Calculated properties

With HISS, we obtain for an O vacancy with 2 N in place of 2 O beside it near the interface of SiO2 on the polar faces of GaN (0.7 Å into amorphous SiO$_2$ from interface 1 (Ga face, (0001), of GaN)) (remark: one site in one model; involves a charge at which two N have bonded as N2 or its anion; includes a wider rearrangement of the stack; its depth differs with its charge; the same calculation in HSE06 missed its lab check) a thermodynamic charge transition level ε(+4/+3) referenced to the GaN valence band maximum of 0.59 eV.

With r²SCAN, we obtain for an N vacancy near the interface of Si3N4 on the polar faces of GaN (5.1 Å into the amorphous Si3N4 from interface 1, the Ga face, (0001), of GaN against Si3N4) (remark: one site in one model; one charge is only metastable; the glass itself may hold the carrier; includes a wider rearrangement of the stack; its rebonding leaves an atom further out short of a bond; the same calculation in HSE06 missed its lab check) a thermodynamic charge transition level ε(+3/+1) referenced to the GaN valence band maximum of 0.40 eV.